[HSE06-D3(BJ)//r2SCAN+rVV10] ScF3(100) at its fivefold site, reaction Sc(C2H5)* + F* + Zn(C2H5)2(g) → Sc(C2H5)2* + ZnF(C2H5)(g) at a top Sc atom (originally bonded to 5 F), 1.62 nm² cell (remark: not checked against measurements; includes a rearrangement of the surface): ΔE_rxn for the ligand-uptake step = 1.38 eV
[HSE] Hf-substitutional Fe in freestanding ML 1T-HfSe₂ (remark: a carrier spreads over the cell; such sites, shapes and spins missed their lab check): distance from Fe to the nearest Se atom, charge state q = 0 = 2.63 Å, Bader charge of Fe for the defect in charge state 0 = 1.24 e
[ωB97X-D3(BJ)] product complex of the gas-phase ligand exchange Rh(hfac)(CO)2 + SiH2Cl2 → RhCl(CO)2 + SiH2ClOC(CF3)(CHC(CF3)(O)), singlet; hfac: hexafluoroacetylacetonate: Rh-O bond length (bond that breaks during the reaction) = 3.74 Å, Mayer bond order of the reaction's scissile Rh–O bond = 0.00, Si-Cl bond length (bond that breaks during the reaction) = 2.66 Å, Mayer bond order of the reaction's scissile Si–Cl bond = 0.36, r(Rh–Cl) for the bond made in the reaction = 2.35 Å, Mayer bond index of the Rh-Cl bond that the reaction creates = 0.55
[r2SCAN ΔSCF on r2SCAN+rVV10 geometries] buckled-dimer Si₀.₅Ge₀.₅(100)p(2×2) surface without adsorbates, O atom (bonded to Mo, and to Si of the surface) of intact adsorbed MoO2Cl2, areal coverage of 0.82 per square nanometer (remark: not checked against measurements; one random arrangement of the alloy; at best metastable, as a reacted form is lower): initial-state component of the O 1s binding energy shift with respect to O bound to Mo in gaseous MoO₂Cl₂ = 0.11 eV
[r2SCAN+rVV10//rev-vdW-DF2] diene decoordination Ru(dmbd)(CO)₃* → Ru(CO)₃* + dmbd* on NH-covered Ru(10-15) (5.9 nm⁻²), 1.69 nm² cell, dmbd: 2,3-dimethylbutadiene (remark: the same calculation in rev-vdW-DF2 missed its lab check on clean surfaces' barriers; the layer rearranges into a higher form than its reference, and a lower one may exist; the search may have missed a lower arrangement of the layer; the clean surface was searched harder than the layer): transition-state energy relative to that on the clean surface, both referenced to the gas phase = 2.32 eV
[r²SCAN] Cu(Zn) Σ11 (332)/[1-10] symmetric tilt grain boundary, fcc Cu host with Zn at the boundary, solute concentration at the boundary of 1 atom/1.20 nm² (remark: not checked against measurements): free surface segregation energy E_seg (bulk Cu substitutional reference, as-cleaved solute site, exothermic negative) = -0.25 eV
[r²SCAN] amorphous ternary oxide containing indium and zinc in a mole ratio of 2 to 1, Zn atom (neighbours O at 1.94, 1.97, 1.98 and 2.05 Å; nearest metal Zn at 2.49 Å; 3.64 Å from the defect) at interstitial H (charge +1; as a hydroxyl; nearest metals In at 2.6 Å, In at 2.7 Å, In at 2.7 Å, Zn at 2.8 Å and In at 2.9 Å) (remark: not checked against measurements; a learned potential made the glass; includes a lasting rearrangement of the glass; without the cell's charged background, about 0.2 eV higher per unit of positive charge; with the core hole its sign may differ): initial-state Zn 1s binding energy relative to the average for zinc in the defect-free film = 0.49 eV, defect-induced initial-state shift in the Zn 1s binding energy of the same atom = 0.24 eV
[HSE06 on r2SCAN geometries] amorphous mixed oxide of indium, gallium and zinc in the atomic proportions 3:2:1, In atom (bonded to 5 O; 3.90 Å from the defect) at an O vacancy holding two H (charge +2; as one H on metal and a hydroxyl; the missing O was bonded to 3 In and 1 Ga; nearest metals In at 2.1 Å, In at 2.2 Å, Ga at 2.4 Å, In at 2.4 Å and Ga at 3.7 Å) (remark: such values missed their lab check, which had only other elements; a learned potential made the glass): C_Q (e²qQ/h) of ¹¹⁵In = -89 MHz
[HSE06 ΔSCF on r2SCAN+rVV10 geometries] pristine monoclinic HfO₂(001), O atom (bonded to C and Si; one of 2 alike) of intact adsorbed Si(OEt)4, areal coverage of 0.95 per square nanometer (remark: not checked against measurements; the surface is metastable, as it has a lower form; partly dissociated, with a bond stretched by over 18%; at best metastable, as a reacted form is lower): O 1s core-electron binding energy shift (ΔCEBE) relative to O bonded to C and Si in the free TEOS molecule = 0.09 eV
[rev-vdW-DF2//r2SCAN+rVV10] bare monoclinic ZrO2(-111), ligand transfer O* + TiF4 → O-TiF3* + F*, which hands F to a top Zr atom (originally bonded to 6 O), 1.33 nm² cell (remark: not checked against measurements; the ligand ends on another atom): reaction energy ΔE = E(product) − E(separated reactants), most favorable site found = -2.55 eV
[rev-vdW-DF2] SiH₂I adsorbed on Ni-precovered (15.6 nm⁻²) Si-terminated NiSi₂(111), surface cell area 1.15 nm²: q_ads (Bader) = 0.09 e, change in work function due to adsorption = -0.16 eV, highest harmonic vibrational frequency of the adsorbate = 1514 cm-1
[LAK on r2SCAN geometries] amorphous mixed oxide of indium, gallium and zinc in the atomic proportions 2:1:3, O atom (neighbours Zn at 1.96 Å (which has 4 O), Ga at 1.99 Å (5 O), Zn at 2.03 Å (4 O), Zn at 2.06 Å (4 O); 3.7 Å from the defect) at interstitial H (charge -1; as H on metal; nearest metals Zn at 1.7 Å, Zn at 1.7 Å, Zn at 2.6 Å, Zn at 2.7 Å and Zn at 3.0 Å) (remark: such values missed their lab check; a learned potential made the glass; usually not the lowest form at this charge; includes a lasting rearrangement of the glass): ¹⁷O QCC (C_Q) = 2.39 MHz, η (EFG) = 0.20
[r²SCAN] low-density non-crystalline InGaZnO₄ (mass density 5.53 g/cm³), O atom (bonded to 1 In, 1 Ga and 1 Zn; 2.93 Å from the defect) at an O vacancy with one H 4.3 Å away (charge +1; as H on metal; the missing O was bonded to 3 Ga and 1 Zn; the metals nearest to the vacant site are Ga at 2.1 Å, Zn at 2.2 Å, Ga at 2.4 Å, Ga at 2.5 Å and Ga at 3.1 Å) (remark: not checked against measurements; a learned potential made the glass; the structure isn't a minimum in HSE06; without the cell's charged background, about 0.2 eV higher per unit of positive charge; with the core hole its sign may differ): initial-state O 1s binding energy relative to the average for oxygen in the defect-free film = -0.01 eV, defect-induced initial-state shift in the O 1s binding energy of the same atom = 0.21 eV
[LAK on r2SCAN geometries] amorphous ternary oxide containing indium and gallium in a mole ratio of 1 to 2, O atom (bonded to 3 In; 3.36 Å from the defect) at an O vacancy holding one H (charge +1; as H on metal; the missing O was bonded to 1 In and 2 Ga; nearest metals Ga at 1.7 Å, In at 2.0 Å, Ga at 2.6 Å, Ga at 3.3 Å and In at 3.4 Å) (remark: such values missed their lab check; a learned potential made the glass): ¹⁷O QCC (C_Q) = 4.54 MHz
[r²SCAN] amorphous In-Ga oxide (In:Ga = 2:1), O atom (bonded to 3 In and 1 Ga at 1.89 to 2.41 Å), defect-free, quenched sample 3 (remark: such values missed their lab check; a learned potential made the glass): ¹⁷O QCC (C_Q) = 2.89 MHz, η (EFG) = 0.40
[HSE06 ΔSCF on r2SCAN geometries] amorphous ternary oxide containing indium and zinc in a mole ratio of 1 to 2, Zn atom (with a share of the trapped electrons; neighbours O at 1.94, 1.97 and 2.07 Å; nearest metal Zn at 2.51 Å; 1.54 Å from the defect) at an O vacancy (charge 0; the missing O was bonded to 2 In and 2 Zn; nearest metals Zn at 1.5 Å, Zn at 1.6 Å, In at 2.3 Å, In at 2.6 Å and Zn at 2.9 Å) (remark: not checked against measurements; a learned potential made the glass): core-electron binding energy shift ΔCEBE of Zn 2p from the Zn mean in the defect-free film = 0.21 eV
[r²SCAN] heavily doped InGaZnO₄ (R3m) in which 1.4×10²¹ tantalum atoms per cm³ replace 11.1% of the zinc atoms, Ga and Zn on separate crystal planes, periodically arranged neutral dopants, cell fixed to the undoped r2SCAN one, site point group m, spin-orbit interaction omitted (remark: not checked against measurements; another form is close in energy, and other methods may prefer it): VBM shift upon doping, with host-core alignment = -0.201 eV, Bloch spectral weight of the VB edge = 63 %, projection of the VBM state onto Ta = 0.3 %, valence band edge spin splitting (minority minus majority) = 0.003 eV, doping-induced conduction band edge shift (aligned at the host cores) = -0.083 eV, spectral weight PKm(k) of the conduction band edge state = 99 %
[HSE] interstitial O in amorphous Ga2O3 (remark: a learned potential made the glass; not checked against measurements, and a related check on crystals missed): standard deviation over sites of the Fermi level at which charge states 0 and -2 have equal formation energy = 0.17 eV, site-to-site standard deviation of the charge transition level ε(0/-2) relative to the VBM = 0.21 eV
[r2SCAN ΔSCF on r2SCAN+rVV10 geometries] bare Rh(111), O atom (bonded to H and Si, and to Rh of the surface) of intact adsorbed SiMe3(OH), coverage 1.01 per nm² (remark: its lab check passed, but had no case like this): O 1s core-level binding energy relative to EF (calibrated against one experimental peak) = 532.32 eV
[r2SCAN+rVV10] zinc blende Al0.75Sc0.25N with Zn on 4.17% of the cation sites and Si on 4.17% of the cation sites, stress-free, one quasi-random Al32Sc12Si2Zn2N48 cell: average Bader charge of Al = 2.48 e, average Bader charge of Sc = 1.86 e, average Bader charge of Zn = 1.05 e, average Bader charge of Si = 3.12 e, average Bader charge of N = -2.30 e
[HSE06 on r2SCAN geometries] amorphous mixed oxide of indium, gallium and zinc in the atomic proportions 1:2:1, In atom (bonded to 6 O at 2.07 to 2.44 Å), pristine structure from quench run 8 (remark: such values missed their lab check, which had only other elements; a learned potential made the glass; the sign means little, as η is near 1): C_Q (e²qQ/h) of ¹¹⁵In = -131 MHz
[r2SCAN ΔSCF on r2SCAN+rVV10 geometries] hydroxylated α-cristobalite SiO₂(101) (single silanols, 4.9 OH/nm²), C atom (in C6H18N3Ta; bonded to 3 H and N; one of 6 alike) of the adsorbed product of the step O-Ta(NMe2)4* + H → O-Ta(NMe2)3* + HNMe2 (earlier: Ta(NMe2)5 binds at O-H and loses NMe2 as HNMe2), areal coverage of 0.61 per square nanometer (remark: its lab check passed, but had no case like this; the product may have lower forms): EB(C 1s) (adsorbate-free surface E_vac = 0, calibrated to one experimental line) = 291.07 eV
[r2SCAN on HSE06 geometries] antiferrodistortive SrTiO₃, platinum substituting for titanium (Pt_Ti), charge -1, spin 1/2, about C1 symmetry, nucleus: O with 1 Ti at 1.79 Å, 1 Pt at 2.17 Å and 3 Sr at 2.54 to 2.77 Å, 2.17 Å from the atom with the most spin (remark: some of the distortion may be the host's own; in a test radical the isotropic part was over 25% off the all-electron value): isotropic part of the ¹⁷O hyperfine tensor = -130 MHz, anisotropic ¹⁷O hyperfine coupling constant b (A∥ = a + 2b) = -16.6 MHz
[r²SCAN] Sn-doped antipolar orthorhombic Pbca ZrO₂ with 6.25% of the cation sites occupied by Sn, in-plane lattice fixed to the polar phase's (111) plane at +2% biaxial strain, most stable orientation of this phase, one Zr₃₀Sn₂O₆₄ special quasirandom structure (remark: not checked against measurements): calculated band-gap energy (counting any defect levels) = 3.96 eV
[HSE] α-Al₂O₃ [R-3c], magnesium–zirconium defect pair (Mg_Al–Zr_Al), charge -1, spin 1/2, about C1 symmetry, nucleus: Zr with 6 O at 1.97 to 2.21 Å, part of the defect and with the most spin (remark: hardly checked against measurements for such a metal; much of the isotropic part may be the PAW potential's error; the isotropic part is numerically unsure by about 3 MHz; the orbital term is left out, and may be large; the isotropic part lacks core polarization): smallest-magnitude principal value of the ⁹¹Zr hyperfine tensor = 104 MHz, A(⁹¹Zr) principal value (middle in magnitude) = 119 MHz, ⁹¹Zr principal hyperfine coupling constant of largest magnitude = 193 MHz
[r2SCAN+rVV10] tetragonal (P42/nmc) phase of Hf₀.₅Zr₀.₅O₂ doped with Ho on 18.8% of cation sites, with 4.69% of the O sites vacant for charge compensation, σ = 0, single SQS configuration, Hf₁₃Zr₁₃Ho₆O₆₁ (remark: the tetragonal cell is distorted, and is tetragonal only on average; nearer to cubic than to tetragonal): O effective coordination number = 3.5, average bond length of O = 2.169 Å
[HSE06-D3(BJ)//r2SCAN+rVV10] Ge(100)-2×1 covered by OH and H (one each per dimer), same-side OH arrangement along the dimer row, reaction O-H* + SiH2Cl2 → O-SiH2Cl* + HCl (first ligand exchange), 1.28 nm² surface cell (remark: not checked against measurements): adsorption energy before reaction, E(adsorbed) − E(separated) = -0.70 eV, reaction energy after desorption of the gaseous product, relative to the separated reactants = -0.36 eV, reaction energy from separated reactants to separated products, best site found = -0.52 eV, reaction energy excluding product desorption (separated reactants to adsorbed products) = -0.83 eV, energy needed to release the adsorbed product into the gas phase = 0.47 eV
[HSE06-D3(BJ)//r2SCAN+rVV10] (11-20) face of AlN, otherwise bare, reaction NH3(g) + C2H5* → NH2* + C2H6(g) (exchange with a surface group; the molecule's H atom bonds to the surface group's C atom, and the rest of the molecule stays on the surface) at a surface Al atom, adsorbate on an adjacent N: H, cell area: 1.07 nm² (remark: its k-points omit Γ, so the gap may be too wide): calculated HOMO–LUMO gap of the thin slab before reaction (including surface states) = 4.04 eV, pre-reaction HOMO level of the slab relative to E_vac = -6.12 eV, slab LUMO energy relative to vacuum before the reaction step = -2.08 eV, calculated transition-state bandgap of the thin slab with surface states included = 3.98 eV, calculated HOMO–LUMO gap of the thin slab after reaction (including surface states, any gaseous by-product removed) = 4.21 eV, vacuum-aligned highest occupied eigenvalue of the slab in the final state without any gas-phase product = -6.02 eV
[r²SCAN] amorphous mixed oxide of indium, gallium and zinc in the atomic proportions 2:1:1, O atom (bonded to 2 In and 2 Zn at 1.94 to 2.23 Å), pristine structure from quench run 8 (remark: such values missed their lab check; a learned potential made the glass): ¹⁷O QCC (C_Q) = 2.34 MHz, η (EFG) = 0.83
[HSE] beta-Si₃N₄, aluminum–boron defect pair (Al_Si–B_Si), lowest-energy structure taken separately for each charge (remark: not checked against measurements): P_min (q = 0), lowest principal value of the elastic dipole tensor Pij (P > 0 for expansion) = -17.6 eV, second-largest principal component of the elastic dipole tensor for charge state 0 (positive if the defect expands the lattice) = 0.6 eV, largest eigenvalue of the defect force-dipole tensor at charge 0 (positive when the defect expands the lattice) = 13.6 eV
[PBE0-D3(BJ)/SMD//B3LYP-D4] aqueous Sc(OH)₂(H₂O)-OSc(OH)₂(H₂O) + F⁻ reaction (Sc–O cleavage, Sc₂O₃ cluster model), microsolvated by 3 extra waters, 1 mol/L etchant, metal binds the entering ligand first (remark: this method missed its lab check; includes the metal's uptake of water; the metal may hold too few waters; forms with a further bridge, which can be much lower, were left out): ΔGRC relative to isolated reactants (T = 25 °C) = -35.8 kJ/mol, free energy of the Sc–F bond-forming transition state TS1 relative to the isolated reactants at 25 °C = -6.6 kJ/mol, G_rel of transition state 2 (H transfer and Sc–O bond rupture, 25 °C, zero at the isolated reactants) = -31.0 kJ/mol, relative free energy of the product complex (PC) at 25 °C, with the sum of the isolated reactants set to zero = -38.0 kJ/mol
[HISS] As dangling bond backed by one each of As, Ga and In, with an OH group added, near the interface of Al₂O₃ on As-terminated In₀.₅Ga₀.₅As(001), 1.3 Å inside In₀.₅Ga₀.₅As from interface 2, where its bottom As-terminated (001) surface meets Al₂O₃ (remark: one site in one model; shallow levels aren't counted; a lower structure may be missing; the passivant also bonds to other atoms; the passivant doesn't stay bonded at the defect; the defect moves or rebonds away from this site; its depth differs with its charge): charge state with minimum formation energy at the In₀.₅Ga₀.₅As VBM = 0.00 e, stable defect charge state at EF = EC of In₀.₅Ga₀.₅As = -2 e